Formula; Case; Method; Remark; Result
amorphous InGaZnO4 (cooled at 270 K/ps); "O atom (bonded to 3 In and 1 Zn; 3.52 Å from the defect) at interstitial H (charge +1; as a hydroxyl; nearest metals Zn at 2.2 Å, Ga at 2.4 Å, Zn at 2.6 Å, Zn at 2.7 Å and In at 2.7 Å)"; LAK on r²SCAN geometries; "such values missed their lab check; a learned potential made the glass"; ¹⁷O C_Q -1.74 MHz
amorphous phase of In-Ga-Zn-O with 2:1:1 cation stoichiometry; "O atom (bonded to 3 In; 3.85 Å from the defect) at interstitial H (charge -1; as a hydroxyl; nearest metals Zn at 2.5 Å, Zn at 2.6 Å, Ga at 2.7 Å, In at 2.8 Å and Ga at 3.0 Å)"; DFT-r2SCAN; "such values missed their lab check; a learned potential made the glass; the structure isn't a minimum in HSE06; metals trap two of the electrons, and in HSE06 such forms are almost never as stable as charge +1; includes a lasting rearrangement of the glass"; "¹⁷O C_Q 5.72 MHz; EFG tensor asymmetry 0.38"
amorphous InZnO_x (In/Zn = 5/1); "O atom (bonded to 3 In and 1 Zn; 3.67 Å from the defect) at interstitial H (charge +1; as a hydroxyl; nearest metals In at 2.4 Å, Zn at 2.5 Å, In at 2.6 Å, Zn at 2.9 Å and In at 3.2 Å)"; HSE06 on r²SCAN geometries; "such values missed their lab check; a learned potential made the glass"; ¹⁷O C_Q 2.83 MHz
amorphous In-Ga-Zn oxide (In:Ga:Zn = 3:1:2); "O atom (bonded to 1 Ga and 2 Zn; to 2 Ga and 2 Zn without the defect; 3.69 Å from the defect) at interstitial H (charge +1; as a hydroxyl; nearest metals In at 2.5 Å, Zn at 2.5 Å, Zn at 2.5 Å, Ga at 2.7 Å and Ga at 3.0 Å)"; HSE06 on r²SCAN geometries; "such values missed their lab check; a learned potential made the glass"; ¹⁷O C_Q -3.57 MHz
In2O3 in the amorphous phase; "O atom (neighbours In at 2.10 Å (which has 5 O), In at 2.10 Å (5 O), In at 2.10 Å (5 O); 3.16 Å from the defect) at an O vacancy (charge +2; the missing O was bonded to 3 In; nearest metals In at 2.1 Å, In at 2.1 Å, In at 2.3 Å, In at 3.5 Å and In at 3.6 Å)"; DFT-r2SCAN; "such values missed their lab check; a learned potential made the glass; includes a lasting rearrangement of the glass"; "¹⁷O C_Q 6.19 MHz; EFG tensor asymmetry 0.28"
amorphous In-Ga-Zn oxide (In:Ga:Zn = 3:2:1); "O atom (bonded to 4 In; 3.57 Å from the defect) at an O vacancy holding one H (charge +1; as H on metal; the missing O was bonded to 2 In and 2 Ga; nearest metals Ga at 2.1 Å, In at 2.2 Å, In at 2.2 Å, Ga at 2.4 Å and In at 3.5 Å)"; LAK on r²SCAN geometries; "such values missed their lab check; a learned potential made the glass"; ¹⁷O C_Q 2.76 MHz
Ga2O3 in the amorphous phase; "O atom (bonded to 3 Ga; 3.97 Å from the defect) at an O vacancy holding two H (charge 0; as two H on metals; the missing O was bonded to 3 Ga; nearest metals Ga at 1.7 Å, Ga at 1.9 Å, Ga at 2.1 Å, Ga at 2.9 Å and Ga at 3.2 Å)"; LAK on r²SCAN geometries; "such values missed their lab check; a learned potential made the glass"; ¹⁷O C_Q 5.68 MHz
amorphous In-Ga-Zn oxide (In:Ga:Zn = 5:1:6); "O atom (bonded to 2 In and 1 Zn; 2.58 Å from the defect) at interstitial H (charge -1; as H on metal; nearest metals In at 2.1 Å, In at 2.2 Å, In at 2.2 Å, In at 2.9 Å and Zn at 2.9 Å)"; LAK on r²SCAN geometries; "such values missed their lab check; a learned potential made the glass; usually not the lowest form at this charge"; ¹⁷O C_Q 3.45 MHz
amorphous In-Ga-Zn oxide (In:Ga:Zn = 2:2:1); "O atom (bonded to 3 In and 1 Ga; 2.42 Å from the defect) at interstitial H (charge -1; as H on metal; nearest metals Ga at 1.6 Å, In at 1.9 Å, Ga at 2.7 Å, Zn at 3.1 Å and Ga at 3.2 Å)"; HSE06 on r²SCAN geometries; "such values missed their lab check; a learned potential made the glass; usually not the lowest form at this charge"; ¹⁷O C_Q 2.23 MHz
amorphous InGaO_x (In/Ga = 3/1); "O atom (bonded to 3 In and 1 Ga; 2.98 Å from the defect) at an O vacancy (charge 0; the missing O was bonded to 1 In and 2 Ga; nearest metals Ga at 1.6 Å, Ga at 1.9 Å, In at 2.0 Å, Ga at 3.2 Å and In at 3.2 Å)"; LAK on r²SCAN geometries; "such values missed their lab check; a learned potential made the glass"; ¹⁷O C_Q -2.50 MHz
amorphous In-Ga-Zn oxide (In:Ga:Zn = 1:2:1); "O atom (bonded to 1 In, 1 Ga and 1 Zn; 3.01 Å from the defect) at an O vacancy (charge 0; the missing O was bonded to 2 Ga and 1 Zn; nearest metals Ga at 1.5 Å, Ga at 1.6 Å, Zn at 2.1 Å, Zn at 3.4 Å and Ga at 3.5 Å)"; HSE06 on r²SCAN geometries; "such values missed their lab check; a learned potential made the glass"; ¹⁷O C_Q -4.19 MHz
amorphous phase of In-Ga-Zn-O with 10:1:1 cation stoichiometry; "O atom (bonded to 3 In; 3.03 Å from the defect) at an O vacancy (charge 0; the missing O was bonded to 3 In; nearest metals In at 1.9 Å, In at 2.0 Å, In at 2.3 Å, In at 3.5 Å and In at 3.8 Å)"; DFT-r2SCAN; "such values missed their lab check; a learned potential made the glass; it may ionize in a larger cell"; "¹⁷O C_Q 6.23 MHz; EFG tensor asymmetry 0.20"